Calculated properties

We ran r²SCAN on YSc<sub>2</sub>Hf<sub>3</sub>C<sub>3</sub>N<sub>3</sub> (space group #8) and found that its average distance between N and its 6 nearest neighbours is 2.328 Å and its average distance between C and its 6 nearest neighbours is 2.327 Å.
When Nb<sub>3</sub>Mo<sub>2</sub>CrC<sub>4</sub>N<sub>2</sub> (space group #12) is calculated with PBEsol (remark: not the ground state; doubtful), the average distance between N and its 6 nearest neighbours is 2.180 Å and the average distance between C and its 6 nearest neighbours is 2.201 Å.
We ran r²SCAN on Ca<sub>2</sub>ZrSnPN<sub>3</sub> (space group #6) and found that its average distance between N and its 6 nearest neighbours is 2.496 Å and its average distance between P and its 6 nearest neighbours is 2.663 Å.
We ran PBEsol on Mn6Sn2CN (space group C2/m) and found that its average distance between N and its 6 nearest neighbours is 1.937 Å and its average distance between C and its 6 nearest neighbours is 1.961 Å.
We ran r²SCAN on Zr4C2NO (space group Cmmm) and found that its average distance between N and its 6 nearest neighbours is 2.275 Å.